DFT results

silylation channel of the gas-phase GaF₃ + Si₂Cl₆ reaction leading to Ga(SiCl₃)F₂ + SiCl₃F
functional: ωB97X-D3(BJ)
reaction entropy at 298 K and 1 bar: 18.9 J/(mol K)
zero-point contribution to the reaction enthalpy: 1.7 kJ/mol